DFT results

Calculations on the formation of [WO2(C3H2O4)(OH)2]²⁻ from [WO4]²⁻ and C3H4O4 in aqueous solution (ligand, in any protonation state: malonate) with ωB97M-V/C-PCM//B3LYP-D4 with no outer waters (remark: not checked against measurements, and ωB97M-V/SMD's mean absolute error on binding constants is 8.1 log units) yield a log10 equilibrium constant (25 °C) of 12.8. Calculations on the reaction [VO2(H2O)4]⁺ + H4SiO4 ⇌ [VO(H3SiO4)(OH)(H2O)3]⁺ + H2O in aqueous solution (ligand, in any protonation state: silicate) with ωB97M-V/SMD//B3LYP-D4 with no outer waters (remark: not checked against measurements, and ωB97M-V/SMD's mean absolute error on binding constants is 8.1 log units) yield a log10 equilibrium constant (25 °C) of 0.0 and a standard Gibbs energy of reaction (Δ_rG°) at 25 °C of 0.0 kJ mol⁻¹. Calculations on the reaction [Ta(C6H4O2)(OH)3(H2O)] + C6H6O2 ⇌ [Ta(C6H4O2)2(OH)(H2O)2] + H2O in aqueous solution (ligand, in any protonation state: catecholate) with ωB97M-V/SMD//B3LYP-D4 with no outer waters (remark: not checked against measurements, and ωB97M-V/SMD's mean absolute error on binding constants is 8.1 log units) yield a log10 equilibrium constant (25 °C) of -1.1 and a standard Gibbs energy of reaction (Δ_rG°) at 25 °C of 6.5 kJ mol⁻¹. With ωB97M-V/SMD//B3LYP-D4 with 12 explicit outer waters, we obtain for the reaction [WO2(C2H4O2)(OH)2(H2O)] + C2H4O2 ⇌ [WO2(C2H4O2)2(OH)2] + H2O in aqueous solution (ligand, in any protonation state: acetate) (remark: not checked against measurements, and ωB97M-V/SMD's mean absolute error on binding constants is 1.8 log units) a log10 equilibrium constant (25 °C) of -1.4 and a standard Gibbs energy of reaction (Δ_rG°) at 25 °C of 8.1 kJ mol⁻¹. Calculations on the reaction [Ge(OH)4] + C2H5NO2 ⇌ [Ge(C2H4NO2)(OH)3] + H2O in aqueous solution (ligand, in any protonation state: acetohydroxamate) with DLPNO-CCSD(T)/CBS//B3LYP-D4 plus ωB97M-V/SMD solvation with no outer waters (remark: not checked against measurements, and ωB97M-V/SMD's mean absolute error on binding constants is 8.1 log units) yield a log10 equilibrium constant (25 °C) of 1.6. Calculations on the aqueous equilibrium [MoO2(OH)2(H2O)] + H4SiO4 ⇌ [MoO2(H3SiO4)(OH)(H2O)2] (ligand, in any protonation state: silicate) with LC-ωPBE-D3(BJ)/SMD//B3LYP-D4 with no outer waters (remark: not checked against measurements, and ωB97M-V/SMD's mean absolute error on binding constants is 8.1 log units) yield a log10 equilibrium constant (25 °C) of -0.6. With ωB97M-V/C-PCM//B3LYP-D4 with no outer waters, we obtain for the aqueous equilibrium [MoF(OH)3(H2O)2] + HF ⇌ [MoF2(OH)2(H2O)2] + H2O (remark: not checked against measurements, and ωB97M-V/SMD's mean absolute error on binding constants is 8.1 log units) a log10 equilibrium constant (25 °C) of 7.4. With r²SCAN-D4/SMD//B3LYP-D4 with no outer waters, we obtain for [Ge(OH)6]²⁻ + HF ⇌ [GeF(OH)5]²⁻ + H2O in water (remark: not checked against measurements, and ωB97M-V/SMD's mean absolute error on binding constants is 8.1 log units) a log10 equilibrium constant (25 °C) of 11.8. Calculations on the reaction [WO(OH)3(H2O)2] + HF ⇌ [WOF(OH)2(H2O)2] + H2O in aqueous solution with r²SCAN-D4/SMD//B3LYP-D4 with no outer waters (remark: not checked against measurements, and ωB97M-V/SMD's mean absolute error on binding constants is 8.1 log units) yield a log10 equilibrium constant (25 °C) of 8.2. Calculations on the reaction [TeO(OH)5]⁻ + H3PO4 ⇌ [Te(HPO4)(OH)5]⁻ + H2O in aqueous solution (ligand, in any protonation state: phosphate) with LC-ωPBE-D3(BJ)/SMD//B3LYP-D4 with no outer waters (remark: not checked against measurements, and ωB97M-V/SMD's mean absolute error on binding constants is 8.1 log units) yield a log10 equilibrium constant (25 °C) of 9.1. With DLPNO-CCSD(T)/CBS//B3LYP-D4 plus ωB97M-V/SMD solvation with no outer waters, we obtain for [MoO4]²⁻ + C2H5NO2 ⇌ [MoO3(C2H3NO2)]²⁻ + H2O in water (ligand, in any protonation state: acetohydroxamate) (remark: not checked against measurements, and ωB97M-V/SMD's mean absolute error on binding constants is 8.1 log units) a log10 equilibrium constant (25 °C) of 4.1. With r²SCAN-D4/SMD//B3LYP-D4 with 12 explicit outer waters, we obtain for the reaction [Si(OH)4] + C6H6O3 ⇌ [Si(C6H5O3)(OH)3] + H2O in aqueous solution (ligand, in any protonation state: maltolate) (remark: not checked against measurements, and ωB97M-V/SMD's mean absolute error on binding constants is 1.8 log units) a log10 equilibrium constant (25 °C) of -2.4. Calculations on the aqueous equilibrium [WO2F3(OH)]²⁻ + HF ⇌ [WO2F4]²⁻ + H2O with LC-ωPBE-D3(BJ)/SMD//B3LYP-D4 with no outer waters (remark: not checked against measurements, and ωB97M-V/SMD's mean absolute error on binding constants is 8.1 log units) yield a log10 equilibrium constant (25 °C) of 8.4. Calculations on the aqueous equilibrium [SiF4(OH)2]²⁻ + HF ⇌ [SiF5(OH)]²⁻ + H2O with r²SCAN-D4/SMD//B3LYP-D4 with no outer waters (remark: not checked against measurements, and ωB97M-V/SMD's mean absolute error on binding constants is 8.1 log units) yield a log10 equilibrium constant (25 °C) of 12.2. With LC-ωPBE-D3(BJ)/SMD//B3LYP-D4 with no outer waters, we obtain for the reaction [NbOF(OH)3(H2O)]⁻ + HF ⇌ [NbOF2(OH)2(H2O)]⁻ + H2O in aqueous solution (remark: not checked against measurements, and ωB97M-V/SMD's mean absolute error on binding constants is 8.1 log units) a log10 equilibrium constant (25 °C) of 10.5. With ωB97M-V/SMD//B3LYP-D4 with 12 explicit outer waters plus a DLPNO-CCSD(T) correction found without them, we obtain for [MoO4]²⁻ + C2H4O3 ⇌ [MoO3(C2H2O3)]²⁻ + H2O in water (ligand, in any protonation state: glycolate) (remark: not checked against measurements, and ωB97M-V/SMD's mean absolute error on binding constants is 1.8 log units) a log10 equilibrium constant (25 °C) of 4.2. With LC-ωPBE-D3(BJ)/SMD//B3LYP-D4 with no outer waters, we obtain for Ti(OH)4(H2O)2 + C5H9NO4 = Ti(C5H7NO4)(OH)2(H2O) + 3 H2O (aqueous) (ligand, in any protonation state: L-glutamate) (remark: not checked against measurements, and ωB97M-V/SMD's mean absolute error on binding constants is 8.1 log units) a log10 equilibrium constant (25 °C) of 10.2. Calculations on [GeF5(OH)]²⁻ + HF ⇌ [GeF6]²⁻ + H2O in water with DLPNO-CCSD(T)/CBS//B3LYP-D4 plus ωB97M-V/SMD solvation with no outer waters (remark: not checked against measurements, and ωB97M-V/SMD's mean absolute error on binding constants is 8.1 log units) yield a log10 equilibrium constant (25 °C) of 8.2. With r²SCAN-D4/SMD//B3LYP-D4 with 12 explicit outer waters, we obtain for TaO(OH)3(H2O)2 + C4H7NO4 = Ta(C4H5NO4)(OH)3 + 3 H2O (aqueous) (ligand, in any protonation state: L-aspartate) (remark: not checked against measurements, and ωB97M-V/SMD's mean absolute error on binding constants is 1.8 log units) a log10 equilibrium constant (25 °C) of 2.7. Calculations on the reaction [TaO(OH)3(H2O)2] + CH2O2 ⇌ [Ta(CHO2)(OH)4(H2O)] + H2O in aqueous solution (ligand, in any protonation state: formate) with ωB97M-V/SMD//B3LYP-D4 with no outer waters (remark: not checked against measurements, and ωB97M-V/SMD's mean absolute error on binding constants is 8.1 log units) yield a log10 equilibrium constant (25 °C) of 4.9 and a standard Gibbs energy of reaction (Δ_rG°) at 25 °C of -28.2 kJ mol⁻¹. Calculations on the reaction [VO2(H2O)4]⁺ + C2H5NO2 ⇌ [VO(C2H5NO2)(OH)2(H2O)2]⁺ + H2O in aqueous solution (ligand, in any protonation state: glycinate) with ωB97M-V/SMD//B3LYP-D4 with no outer waters (remark: not checked against measurements, and ωB97M-V/SMD's mean absolute error on binding constants is 8.1 log units) yield a log10 equilibrium constant (25 °C) of 5.4 and a standard Gibbs energy of reaction (Δ_rG°) at 25 °C of -30.5 kJ mol⁻¹. Calculations on the reaction [TiCl(OH)3(H2O)2] + Cl⁻ + H⁺ ⇌ [TiOCl2(H2O)3] + H2O in aqueous solution with ωB97M-V/SMD//B3LYP-D4 with no outer waters and a literature proton hydration energy (remark: not checked against measurements, and ωB97M-V/SMD's mean absolute error on binding constants is 8.1 log units; a structure keeps a stray imaginary mode) yield a log10 equilibrium constant (25 °C) of 4.6 and a standard Gibbs energy of reaction (Δ_rG°) at 25 °C of -26.2 kJ mol⁻¹. Calculations on the reaction [Hf(OH)4(H2O)2] + H2NSO3⁻ + H⁺ ⇌ [Hf(H2NSO3)(OH)3(H2O)2] + H2O in aqueous solution (ligand, in any protonation state: sulfamate) with PBE0-D3(BJ)/SMD//B3LYP-D4 with 12 explicit outer waters (remark: not checked against measurements, and ωB97M-V/SMD's mean absolute error on binding constants is 1.8 log units) yield a log10 equilibrium constant (25 °C) of 3.9. With r²SCAN-D4/SMD//B3LYP-D4 with no outer waters, we obtain for the reaction of [Hf(OH)6]²⁻ with C6H8O7 in water to give [Hf(C6H5O7)(OH)3]²⁻ plus 3 H2O (ligand, in any protonation state: citrate) (remark: not checked against measurements, and ωB97M-V/SMD's mean absolute error on binding constants is 8.1 log units) a log10 equilibrium constant (25 °C) of 30.2.